Calculated properties

MACE-MPA-0 (machine-learned potential) run on LaScSi2O7 (space group C2, No. 5) finished: average volume per atom = 13.1 A^3/atom
PET-MAD-S 1.6 (machine-learned potential) run on NaIn3 (space group Pm-3m) finished: average volume per atom = 25.1 A^3/atom
DFT-LDA run on rhombohedral Bi, -1% isotropic strain within the (0001) plane finished: D(E) averaged from about 0.2 eV below to about 0.2 eV above EF = 0.090 states/eV per atom, strain energy = 1.780 meV per atom, mean in-plane stress (negative in compression) = -0.807 GPa
vdW-DF-cx run on MoPO5 (space group P4/n, No. 85) finished: net magnetization = 0.14 Bohr magnetons per atom